Calculated properties

Cu3ZnAl2 (Imma) / r²SCAN / density of states within about 0.4 eV of the Fermi level: 0.173 states/eV per atom
BaTlAs (P3m1), Pt_{Tl}, 1 in 9 / HSE06 / calculated widest gap near the Fermi level: 0.943 eV / calculated gap between filled and empty levels: 0.000 eV
Au4Ag3Bi (Pmma), neutral Vac_{Ag} (site 3 of 3), 32-atom cell / SCAN+rVV10 (remark: doubtful) / density of states within about 0.4 eV of the Fermi level: 0.274 states/eV per atom
AgSn4 (Ccce) / r²SCAN / formation energy: 0.15 eV/atom
Ru2B3 (P63/mmc), Ga_{B} (6-fold site), 1 in 24 / r2SCAN+D3(BJ) / substitution energy: 2.09 eV
Hf4AlP (I422), Nb substituting for Hf, 1 in 16 / r2SCAN+SOC (remark: doubtful: it includes the strain energy of another functional's geometry) / substitution energy: 0.22 eV
NiPtBi2 (P-3m1), (10-10) facet, 11.1 Å film / HSE06 / calculated band gap: 0.00 eV
Hg3Zn3S4Se2 (Cm), neutral Se vacancy (next to 4 Hg), 36-atom cell, from the pure elements / vdW-DF2 (remark: doubtful: it includes the strain energy of another functional's geometry) / formation energy: -1.26 eV